{"compound": "SnCd3SSe3", "space_group": "Fmm2", "method": "PBEsol", "V/N [Å³/atom]": 22.6}